First-principles data

- trigonal iron zinc mercury antimonide Fe2ZnHgSb4 in P-3m1: BLYP density of states within about 0.4 eV of the Fermi level 0.776 states/eV per atom, spin polarisation near the Fermi level -58.52 %, largest spin moment on one atom 1.541 μB
- CuS in P42/mmc: r2SCAN+rVV10 density of states within about 0.4 eV of the Fermi level 0.383 states/eV per atom
- TaMoSSe3 in P3m1, As substituting for Se (site 2 of 3), under +1% of biaxial strain in the (0001) plane, 16.7% As: LDA density of states within about 0.4 eV of the Fermi level 0.484 states/eV per atom
- trigonal zirconium platinum selenide ZrPt2Se6 in P-3m1, I_Se (site 2 of 3), 1 in every 24 substituted: LDA density of states within about 0.4 eV of the Fermi level 0.291 states/eV per atom
- rhombohedral Pd4SeS7 in R3: optB86b-vdW density of states within about 0.4 eV of the Fermi level 0.569 states/eV per atom
- orthorhombic tungsten molybdenum rhenium selenide WMo2ReSe8 in Imm2, P_Se (site 3 of 4), dopant: P, 6.25%: r2SCAN+D3(BJ) density of states within about 0.4 eV of the Fermi level 0.217 states/eV per atom
- B2 LiHg, neutral V_Hg, calculated in a cell of 32 atoms: AM05 density of states within about 0.4 eV of the Fermi level 0.285 states/eV per atom
- orthorhombic Al3N2As in Imm2, neutral V_As, calculated in a cell of 30 atoms: PBE+D3(BJ) density of states within about 0.4 eV of the Fermi level 0.108 states/eV per atom